{"formula": "(110)-oriented cubic MgAuCd surface", "sg": "F-43m", "xc": "PBEsol", "surface energy [J/m2]": 0.79}
{"formula": "CaLaGaHfO6", "sg": "Pc", "xc": "HSE06", "calculated least direct gap [eV]": 6.53, "calculated band gap with spin-orbit coupling [eV]": 6.51}
{"formula": "hexagonal Re5Tc2CN2", "sg": "P-6m2", "xc": "r2SCAN", "density [g/cm³]": 16.58, "energy above competing phases [meV/atom]": 1, "cohesive energy [eV/atom]": 6.89, "states at Fermi level [per eV per atom]": 0.32}
{"formula": "Fe3Ga2", "sg": "R-3m", "xc": "r2SCAN", "formation energy [eV/atom]": -0.07}